DFT results

* orthorhombic GeTe (Ibam, no. 72): rev-vdW-DF2 formation energy 0.1 eV/atom; vs experiment: GeTe (R3m): formation enthalpy -7.8 kcal/mol (298 K)
* rhombohedral Cu₃TaSeS₃ (R3m, no. 160): PBEsol volume 21 Å³/atom
* FePt2Ni (P4/mmm), Al substituting for Ni, 25% Al: PBEsol density of states within about 0.4 eV of the Fermi level 0.985 states/eV per atom, spin polarisation near the Fermi level -35.50 %, net spin moment of the cell 15.85 μB, largest spin moment on one atom 3.033 μB
* WMoO6 (Pmn21): PBE hole mass (harmonic mean over directions) 1.772 m_e
* (100) monoclinic Sc₂InN₃ surface (P2₁/m, no. 11), 16.6 Å film: PBE work function 4.9 eV
* (112̄0) rhombohedral GaAl₄As₃Sb₂ surface (R3m, no. 160), 4.2 Å film: LDA calculated smallest direct gap 1.734 eV
* rhombohedral MgZnGe₂O₆ (R3, no. 146), V_Mg (q = 0), 40-atom cell, from the pure elements: PBE formation energy 8.7 eV
* (112̄0) trigonal SnGeSi surface (P3m1, no. 156), 6.2 Å film, hydrogen-capped: r2SCAN (remark: doubtful: it includes the strain energy of another functional's geometry) surface energy relative to the bulk and H2 molecules 0.254 J/m²
* (112̄0) rhombohedral Si₂GeSn surface (R3m, no. 160), 4.1 Å film, hydrogen-capped: PBE electron affinity 3.0 eV
* orthorhombic K₂AgBi (Cmcm, no. 63): SevenNet-0 (machine-learned potential) bulk modulus 12 GPa
* (112̄0) trigonal PbSbAsO₆ surface (P312, no. 149), 7.7 Å film: PBEsol calculated smallest direct gap 2.505 eV
* orthorhombic SnGeSe₂ (Pmc2₁, no. 26): rev-vdW-DF2 lattice constant a 4.030 Å, lattice constant b 4.447 Å, lattice constant c 11.30 Å, density 5.729 g/cm³, mean distance to the nearest neighbour 2.637 Å, mean spacing of the layers 5.649 Å
* 6R-TaS₂, Hᵢ (q = 0), 24-atom cell, Ta-rich: r2SCAN+SOC (remark: doubtful: it includes the strain energy of another functional's geometry) formation energy -0.5 eV
* 4H-SiC, N_C (site 1 of 2), 1 in 16: SevenNet-0 (machine-learned potential) substitution energy -1.5 eV
* orthorhombic In₂PAs (Pmm2, no. 25), As_In (q = 0) (site 4 of 6), 24-atom cell: PBEsol mean outward shift of the defect site's first shell of neighbours -0.051 Å, largest shift of a host atom 0.063 Å
* hexagonal NbMoN₂ (P6̄m2, no. 187): AM05 density of states within about 0.4 eV of the Fermi level 0.532 states/eV per atom
* cubic Si₄GeC₃ (P4̄3m, no. 215), P_Si, 25% P: GFN1-xTB (tight binding) density of states within about 0.4 eV of the Fermi level 0.171 states/eV per atom
* rhombohedral InGaPSb (R3m, no. 160): PBEsol lattice constant a 4.239 Å, lattice constant c 20.74 Å, density 5.206 g/cm³, mean distance to the nearest neighbour 2.476 Å, shortest distance between two atoms 2.354 Å
* (010) ottemannite Sn₂S₃ surface, 3.8 Å film: HSE06@PBE ionization energy 6.4 eV; vs experiment: Sn2S3 (Pnma): ionisation energy 4.66 eV (single crystal, 300 K, XPS)
* (110) tetragonal NbP surface (I4₁md, no. 109), 14.2 Å film: LDA ionization energy 4.2 eV
* orthorhombic GaAl₅As₆ (Pmm2, no. 25): PBE volume 24 Å³/atom
* trigonal In₂GaAs₃ (P3m1, no. 156): PBEsol volume 26 Å³/atom
* rhombohedral PbZrTe₃ (R3m, no. 160), V_Zr (q = 0), 35-atom cell, from the pure elements: rev-vdW-DF2 formation energy 3.5 eV
* (001) monoclinic GeSiO₄ surface (P2₁, no. 4), 7.0 Å film: PBEsol mean distance to the nearest neighbour 1.643 Å, distance between the film's outermost nuclei 6.514 Å, shortest distance between two atoms 1.632 Å